Calculations on a (0 0 1)-oriented CmAs surface (space group Fm-3m, #225) (film 5.8 angstroms in thickness) with HSE06 hybrid DFT yield a theoretical bandgap energy of 0.00 eV. Calculations on a neutral Ta monovacancy (next to 1 Ni and 3 Ru) in NiRuTa2Si2 (space group R3m, #160) (vs. pure elements, 24 atoms/cell) with HSE06 hybrid DFT (remark: doubtful: it includes the strain energy of another functional's geometry) yield a formation enthalpy of 3.54 eV. Calculations on Ti5Mn4Fe (space group P4/mmm) with WC yield a mean density of states in a window of roughly ±0.2 eV centred on E_F of 0.933 states/eV per atom, a degree of spin polarisation around E_F of -67.21 % and a maximum atom-resolved spin moment of 1.121 μB. Calculations on Zr5Hf3C4S2O2 (space group Pm, #6) with OFR2 (remark: doubtful: it includes the strain energy of another functional's geometry) yield a formation energy from the elements of -1.67 eV atom⁻¹. Calculations on Al8Cu2Pt2CaSr3 (space group Cm, #8) with r²SCAN+SOC yield a mean density of states in a window of roughly ±0.4 eV centred on E_F of 0.398 states/eV per atom. Calculations on a neutral Ho monovacancy in Cu2HoSi2 (space group I4/mmm, #139) (25-atom host supercell) with HSE06 hybrid DFT yield a mean density of states in a window of roughly ±0.4 eV centred on E_F of 0.226 states/eV per atom, a degree of spin polarisation around E_F of 0.27 %, a net spin magnetization integrated over the cell of 16.1 μB and a maximum atom-resolved spin moment of 4.039 μB. With DFT (PBEsol), we obtain for the (001) surface of NpS2 (space group P4/nmm) (7.5 Å film) an average nearest-neighbor distance ⟨d_NN⟩ of 2.773 Å, a film thickness measured between the outermost atomic centers of 5.561 Å and a closest atom–atom distance of 2.725 Å. With r2SCAN meta-GGA, we obtain for a (1 0 0)-oriented AgTi3 surface (space group P4/nmm, #129) (film 5.7 angstroms in thickness) (remark: doubtful: the cells may differ in a second way, such as a distortion that only some of them made, so their differences needn't come from the stated change) a mean density of states in a window of roughly ±0.2 eV centred on E_F of 1.050 states/eV per atom. Calculations on La4TeSe2S5 (space group P1, #1) with DFT (PBEsol) yield a formation energy from the elements of -1.78 eV atom⁻¹. Calculations on Cu on the Mg site (next to 8 Mg and 6 Zn) in Zn3Mg4 (space group R-3, #148) (site fraction 1/16) with EV93 yield a mean density of states in a window of roughly ±0.4 eV centred on E_F of 0.292 states/eV per atom. With DFT (PBEsol), we obtain for a (0 1 0)-oriented MnAg3F7 surface (space group Cm, #8) (film 7.1 angstroms in thickness) a valence band maximum below the vacuum level of 6.75 eV. Calculations on a neutral Te-on-S antisite (site 1 of 2) in a sheet of In4S2Se3Te (20-atom host supercell) with HSE06 hybrid DFT (remark: doubtful) yield a valence band maximum below the vacuum level of 6.09 eV.